DFT results

Task: estimate the LAK on r2SCAN geometries result for F-43m ZnSe containing 3.4×10²⁰ cm⁻³ of N_Se defects (1.56% of Se sites) (without spin-orbit coupling, periodic arrangement of neutral dopant atoms, undoped bulk r2SCAN cell dimensions) (remark: not checked against measurements).
Answer: ratio of free-hole concentration to dopant concentration 1

Task: estimate the TASK on r2SCAN geometries result for InSb (F-43m) with Mg on 3.12% of the In sites (4.5×10²⁰ cm⁻³) (periodic array of neutral dopants, at the undoped r2SCAN+rVV10 lattice, no spin-orbit coupling) (remark: not checked against measurements).
Answer: ratio of free-hole concentration to dopant concentration 1

Task: estimate the r2SCAN meta-GGA result for ZnTe (F-43m) with Sb on 1.56% of the Te sites (2.8×10²⁰ cm⁻³) (periodic array of neutral dopants, at the undoped r2SCAN+rVV10 lattice, no spin-orbit coupling) (remark: not checked against measurements; one dopant per cell can't show mixed charge states).
Answer: ratio of free-hole concentration to dopant concentration 1

Q: What does LAK on r2SCAN geometries give for BP (F-43m) with C on 3.12% of the P sites (1.3×10²¹ cm⁻³) (periodic array of neutral dopants, at the undoped r2SCAN lattice, no spin-orbit coupling) (remark: not checked against measurements)?
A: The ratio of free-hole concentration to dopant concentration is 1.

Task: estimate the LAK on r2SCAN geometries result for AlAs (F-43m) with Cd on 6.25% of the Al sites (1.4×10²¹ cm⁻³) (periodic array of neutral dopants, at the undoped r2SCAN lattice, no spin-orbit coupling) (remark: not checked against measurements).
Answer: ratio of free-hole concentration to dopant concentration 1

Task: estimate the TASK on r2SCAN geometries result for crystalline InAs (F-43m) containing 6.25 Hg_In impurities per hundred In sites (1.1×10²¹ cm⁻³) (periodically repeated neutral impurity, at the pure host's r2SCAN+rVV10 lattice constants, SOC not included) (remark: not checked against measurements).
Answer: ratio of free-hole concentration to dopant concentration 1

Task: estimate the HSE06 on r2SCAN+rVV10 geometries result for hexagonal 2H-MoTe2 (P63/mmc) with Mo sites 4.17% occupied by Nb (5.4×10²⁰ dopants/cm³) (layered bulk, neutral dopants in a periodic supercell, undoped r2SCAN+rVV10 lattice parameters, without SOC) (remark: not checked against measurements).
Answer: ratio of free-hole concentration to dopant concentration 1 and calculated host Eg without dopants 1.180 eV

Task: estimate the TASK on r2SCAN geometries result for InAlP2 (P-4m2) with a substitutional Cd concentration of 6.8×10²⁰/cm³ (6.25% of Al lattice sites) (periodically doped ordered alloy, neutral impurities, r2SCAN cell parameters from before doping, excluding SOC) (remark: not checked against measurements).
Answer: ratio of free-hole concentration to dopant concentration 1